Crystal; Symmetry; Case; Theory; Remark; Binding energy of a single interstitial Cl atom [eV]
VP4; C2/c; interstitial chlorine atom; r²SCAN; with the framework broken; -2.43
Pd2Te; Pnma; interstitial chlorine atom; r²SCAN; with the framework broken; -0.35